{"formula": "Ca2NiSn2", "sg": "No. 12", "case": "V(Ni)⁰, supercell of 30 atoms", "xc": "DFT (PBEsol)", "D(E) averaged from about 0.4 eV below to about 0.4 eV above E_F [states/eV per atom]": 0.556}
{"formula": "Sr2FeTaO6", "case": "(010) film, ~11 Å thick", "xc": "hybrid DFT (HSE06)", "remark": "not the ground state", "EA [eV]": 3.6}
{"formula": "CaScSb(001) slab", "sg": "No. 139", "case": "d_slab = 16.0 Å", "xc": "DFT (r2SCAN)", "surface energy [J/m2]": 0.5}
{"formula": "ScB2C", "sg": "No. 51", "xc": "r2SCAN+rVV10", "D(E) averaged from about 0.4 eV below to about 0.4 eV above E_F [states/eV per atom]": 0.244}
{"formula": "Ba3As", "sg": "R-3m", "case": "(11-20) surface, 9.2 Å film", "xc": "PET-OMat-S (machine-learned potential)", "surface energy [J/m2]": 0.3}
{"formula": "RbAgGaF6(100) slab", "sg": "No. 5", "case": "d_slab = 11.5 Å", "xc": "SevenNet-0 (machine-learned potential)", "remark": "doubtful", "surface energy [J/m2]": 0.2}
{"formula": "Pt2PdSe6", "sg": "No. 162", "case": "sheet, 2-layer stack", "xc": "HSE06+D3(BJ)", "EA [eV]": 4.7}
{"formula": "YbNi2Si2(100) slab", "sg": "No. 139", "case": "d_slab = 3.9 Å", "xc": "DFT (r2SCAN)", "remark": "doubtful", "D(E) averaged from about 0.2 eV below to about 0.2 eV above E_F [states/eV per atom]": 1.437}
{"formula": "Si2CGe", "sg": "No. 8", "xc": "DFT (r2SCAN)", "unit cell dimension a [Å]": 5.991, "b [Å]": 3.459, "lattice parameter c [Å]": 23.55}
{"formula": "Sc4Ag2CuAl(11-20) slab", "sg": "No. 166", "case": "d_slab = 11.8 Å", "xc": "HISS", "calculated band gap [eV]": 0.0}
{"formula": "PdNiGeSi", "sg": "No. 31", "xc": "DFT (PBEsol)", "D(E) averaged from about 0.2 eV below to about 0.2 eV above E_F [states/eV per atom]": 0.273}
{"formula": "ordered Cd0.25Zn0.75Se", "sg": "No. 160", "case": "V(Zn)⁰ (site 1 of 3), supercell of 32 atoms", "xc": "DFT (r2SCAN)", "average outward breathing displacement of the defect's nearest neighbours [Å]": -0.040, "largest host-atom relaxation distance [Å]": 0.100}